Task: estimate the TPSS result for RbLiWO4 (P63).
Answer: theoretical band-gap energy 5.1 eV

Q: What does TPSS give for triclinic C₁₀H₂₄Cu₂N₄O₈ (P1̄, No. 2) (remark: not the ground state)?
A: The magnetic moment per atom is 0.0 μB/atom.